DFT results

Compound	Space group	Case	Theory	Result
AgIInP	R3m	-	DFT-r2SCAN	mean density of states in a window of roughly ±0.2 eV centred on E$_F$ 0.227 states/eV per atom; mean Fermi speed 5.224 10⁵ m/s
CoFe$_2$Pd	P-6m2	-	rSCAN	mean density of states in a window of roughly ±0.2 eV centred on E$_F$ 1.130 states/eV per atom; mean Fermi speed 2.614 10⁵ m/s; electron spin polarization in an energy window around E$_F$ -75.36 %; maximum spin magnetic moment on a single atom 3.022 Bohr magnetons
Al$_2$NP	P-3m1	-	rVV10	mean density of states in a window of roughly ±0.2 eV centred on E$_F$ 0.312 states/eV per atom; mean Fermi speed 9.510 10⁵ m/s; c$_{11}$ 179.3 GPa; c$_{12}$ 125.7 GPa; c$_{13}$ 43.91 GPa; c$_{33}$ 344.8 GPa
C$_2$MoSi	R3m	-	DFT-r2SCAN	mean density of states in a window of roughly ±0.2 eV centred on E$_F$ 0.366 states/eV per atom; mean Fermi speed 3.167 10⁵ m/s
Mo$_3$P$_4$V	Pmm2	+2% uniaxial strain along [001]	DFT-PBE	mean density of states in a window of roughly ±0.2 eV centred on E$_F$ 0.574 states/eV per atom; E(ε) − E(0) 4.279 meV atom⁻¹; uniaxial stress (tension positive) 4.755 GPa
NiPdSi	F-43m	-	DFT-PBEsol	mean density of states in a window of roughly ±0.2 eV centred on E$_F$ 0.636 states/eV per atom; mean Fermi speed 4.860 10⁵ m/s
BaMg2Pb2	P4/nmm	+1.5% biaxial strain in the (001) plane	DFT-PBEsol	mean density of states in a window of roughly ±0.2 eV centred on E$_F$ 0.292 states/eV per atom; E(ε) − E(0) 2.234 meV atom⁻¹; half-trace of the in-plane stress tensor (compression negative) 0.768 GPa
RuNi	P2/m	-	DFT (LDA)	mean density of states in a window of roughly ±0.2 eV centred on E$_F$ 1.348 states/eV per atom